At the DFT (r2SCAN) level, BaNiN$_3$ (barium nickel nitride) (C2/m, No. 12) shows a bulk modulus B$_0$ of 37 GPa.